DFT results

MACE-MPA-0 (machine-learned potential) predicts that Ti$_{6}$HfNb$_{2}$In$_{3}$ (Cmmm) has a Hill-averaged shear modulus G$_{H}$ of 30.39 GPa, an E$_{VRH}$ of 82.98 GPa, a highest phonon frequency at q = 0 for the cell used in the calculation of 209.7 cm-1, a Hill-averaged Poisson ratio of 0.365, a longitudinal wave speed c$_{L}$ in a polycrystal of 4.426 km s⁻¹ and a transverse elastic wave velocity in the polycrystal of 2.039 km s⁻¹.

LDA gives CoBiS (Pmn21) (remark: without LO-TO splitting) a top zone-centre optical mode of 355 cm-1.

As measured, NbS2 (phase not stated) has a density of 4.4 g/cm³. r²SCAN+D3(BJ) predicts that NbS2 (C2/m) has a mass density of 4.497 g/cm³, an average nearest-neighbor distance of 2.472 Å and an average distance from Nb to its 2 nearest neighbors of 2.472 Å.

SevenNet-0 (machine-learned potential) gives Sc$_{2}$IrSn (P4/mmm) a Hill-averaged shear modulus G$_{H}$ of 20.18 GPa, an E$_{VRH}$ of 56.38 GPa, a stiffness matrix element C11 of 144.8 GPa, a stiffness matrix element C12 of 59.99 GPa, a stiffness matrix element C13 of 72.99 GPa and a stiffness matrix element C33 of 119.8 GPa.